DFT results

Ga3Al2As5 (Cm) by DFT (PBEsol) → lattice constant a 13.30 Å, lattice constant b 4.011 Å, lattice constant c 9.822 Å
SnTiCd2O6 (R3) by MACE-MPA-0 (machine-learned potential) → shear modulus (Hill average) 39.32 GPa, Young's modulus (Hill average) 107.5 GPa, elastic constant C11 246.5 GPa, elastic constant C12 126.1 GPa, elastic constant C13 85.62 GPa, elastic constant C33 167.4 GPa